Simulation summary

the (11-20) Al2Ga3N3P2 surface (space group R3m) (5.1 Å thick) was studied in PBEsol, where its EA equals 4.37 eV.
A 2D sheet of GaHgITe was studied in r2SCAN, where its length of lattice vector a equals 4.163 angstrom and its z_max − z_min of the atomic positions equals 5.502 angstrom.
Within PBEsol, the (110) ordered TiGe0.5Si1.5 surface (space group Pmm2) (4.5 Å thick) is found to have a workfunction of 3.98 eV.
Within r2SCAN, F incorporated on the N sublattice (site 6 of 6) in CHf4N6Zr3 (space group Cm) (1 out of 18) is found to have a near-Fermi-level density of states (DOS, window half-width ≈ 0.4 eV) of 0.298 states/eV per atom.
Within r2SCAN, a neutral Al-site vacancy (6-fold site) in Ag2Al7La3 (space group R-3m) (relative to the pure elements, supercell of 48 atoms) is found to have a formation energy E_f of 2.12 eV.
Measurements on O2Ti (phase not stated) find an electron affinity of 4.8 eV (single crystal, (110) face, derived from measured work function minus bulk Fermi level depth, UPS and conductivity). the (110) O2Ti-II surface (space group Pbcn) (3.5 Å thick) was studied in HISS, where its EA equals 3.71 eV.
Na incorporated on the Al sublattice (site 2 of 3) in Al6Fe (space group Cmcm) (1 out of 24) was studied in vdW-DF-C09, where its near-Fermi-level density of states (DOS, window half-width ≈ 0.4 eV) equals 0.305 states/eV per atom.
Sc3AsS (space group P21/m) was studied in PET-MAD-S 1.6 (machine-learned potential), where its enthalpy of formation equals -1.47 eV/atom.
CsFe2PSb (space group Cmcm) was studied in PBEsol, where its mean atomic volume equals 22.4 Å^3/atom.
O incorporated on the Cl sublattice (2-fold site) in Cl4MgTl2 (space group C2/m) (dopant: O, 5%) was studied in OFR2, where its computed largest spacing between adjacent energy levels near the Fermi level equals 2.354 eV and its computed HOMO-LUMO energy gap ΔEHL equals 0.666 eV.
Within LDA, MgScZn3 (space group Cmcm) is found to have a near-Fermi-level density of states (DOS, window half-width ≈ 0.2 eV) of 0.570 states/eV per atom.
the (110) AlCoLiTa surface (space group F-43m) (16.6 Å thick) was studied in HSE06 (remark: doubtful: it includes the strain energy of another functional's geometry), where its surface energy σ equals 2.44 J m⁻².